First-principles data

## ordered LiTa<sub>0.5</sub>Nb<sub>0.5</sub>O<sub>3</sub> (R-3, #148), under biaxial strain of +1% in the (0001) plane
DFT (PBEsol) results
volume per atom: 10.7 Å3/atom